r2SCAN+rVV10 predicts that Bi3OTe3 (P6_3/m) has a Bi 6s contribution to N(EF) in states per eV per Bi atom of 0.004, a Bi 6p contribution to N(EF) in states per eV per Bi atom of 0.28, an O 2p contribution to N(EF) in states per eV per O atom of 0.041, a Te 5s contribution to N(EF) in states per eV per Te atom of 0.023 and a Te 5p contribution to N(EF) in states per eV per Te atom of 0.056. r2SCAN gives titanium silicide (Ti2Si) (Pnma) a Ti 3d contribution to N(EF) in states per eV per Ti atom of 1.06 and a Si 3p contribution to N(EF) in states per eV per Si atom of 0.094. r2SCAN+U gives CuMn2F9 (C2/m) a Cu 3d contribution to N(EF) in states per eV per Cu atom of 0.017, a Mn 3d contribution to N(EF) in states per eV per Mn atom of 0.026 and a F 2p contribution to N(EF) in states per eV per F atom of 0.003. r2SCAN predicts that Tb3Pt2Ga9 intermetallic (Immm) has a Tb 5d contribution to N(EF) in states per eV per Tb atom of 0.52, a Pt 5d contribution to N(EF) in states per eV per Pt atom of 0.17, a Ga 4s contribution to N(EF) in states per eV per Ga atom of 0.034 and a Ga 4p contribution to N(EF) in states per eV per Ga atom of 0.16.